compound, symmetry, functional, remark, K_0 [GPa], measured
Sb2Te3 (antimony telluride), R-3m, vdW-DF-cx, -, 47, bulk modulus = 44.8 GPa (single crystal)
InGaSeTe, P-6m2, PBE+D3, -, 27, -
Bi2RuAlO6, R-3, PET-OMat-S (machine-learned potential), -, 131, -
Co2Ag2AlP, P3m1, SevenNet-l3i5 (machine-learned potential), -, 88, -
RuPdIr2Ge4, Pm, SevenNet-0 (machine-learned potential), doubtful: it relaxed to a cell whose proportions differ from the given one's by over 8%, 132, -
PbMgSb4O12, P-31m, SevenNet-l3i5 (machine-learned potential), -, 99, -
Y2AlN3, Immm, CHGNet 0.3.0 (machine-learned potential), -, 182, -
ZrSi4C5, I-4, GFN1-xTB (tight binding), -, 185, -
CrNbCN, R3m, PET-OMat-S (machine-learned potential), -, 256, -
Sc5GaN6, P-3m1, PBEsol, -, 215, -
Cr3Ru3P2, Pm, PET-OMat-S (machine-learned potential), -, 219, -
RbNiF3 (rubidium nickel fluoride), Pm-3m, CHGNet 0.3.0 (machine-learned potential), -, 68, -
NbMo4, Fmmm, PET-MAD-S 1.6 (machine-learned potential), -, 166, -
ordered Hg0.5Zn0.5S, P6_3mc, PBEsol, -, 67, -
BaSrHf2O6, P4/mmm, PBE, -, 160, -
LiLaVAs2, Pmmm, PET-OMat-S (machine-learned potential), -, 69, -